DFT results

La3PdO6 (R-3)
functional: r2SCAN meta-GGA
net moment: 0.00 μB per atom

Pd2VTe6 (Pnnm)
functional: r2SCAN+rVV10
net moment: 0.00 μB per atom

RbCd2F6 (P-31m)
functional: r2SCAN meta-GGA
net moment: 0.11 μB per atom

V3Fe2Al2 (R-3m)
functional: r2SCAN meta-GGA
net moment: 0.00 μB per atom

Fe3Co (C2/m)
functional: r2SCAN meta-GGA
net moment: 2.45 μB per atom
measured: Fe3Co (phase not stated): saturation moment per atom = 2.5 μB (approximate peak value of Fe-Co alloys near this composition)

MnNi15Sn4 (P4/mmm)
functional: r2SCAN meta-GGA
net moment: 0.35 μB per atom

Cs2MnInCl6 (R-3m)
functional: r2SCAN+U+rVV10
net moment: 0.00 μB per atom

RbBiCuBr6 (P1)
functional: r2SCAN+U+rVV10
net moment: 0.00 μB per atom

Pu2Cl3F2 (C2/m)
functional: r2SCAN meta-GGA
net moment: 1.57 μB per atom

Ni4RhGa (P-1)
functional: r2SCAN meta-GGA
net moment: 0.40 μB per atom

Hg2CrTa2S6 (C2/m)
functional: r2SCAN+rVV10
net moment: 0.18 μB per atom

alluaudite-type NaFe3(PO4)3
functional: r2SCAN+U
net moment: 0.00 μB per atom